First-principles data

Sb2STe2 (P2/m), +2% uniaxial strain along [010] | HLE17 | calculated E_gap: 0.44 eV
Sr2IrPt3In4 (P-4m2), at 3 GPa | PBEsol | mean atomic volume: 21.7 Å3/atom
Cd3Sn2S3Te2 (R3m) | HSE06 | calculated E_gap: 0.00 eV
Co₄P₄SSe₃ (R3, no. 146), (112̄0)-plane biaxial strain: +3% | SCAN0 | calculated E_gap: 2.49 eV